First-principles data

Task: estimate the DFT-r2SCAN result for As on Ga's site near the interface of Al2O3 on As-terminated In0.5Ga0.5As(001) (2.2 Å into the In0.5Ga0.5As from interface 2, the lower As-terminated (001) face of In0.5Ga0.5As against Al2O3, at a site bonded to 4 As) (remark: one site in one model; shallow levels aren't counted).
Answer: q(EF = E_VBM), In0.5Ga0.5As 1 e and equilibrium charge state with EF at the conduction band edge of In0.5Ga0.5As 0.00 e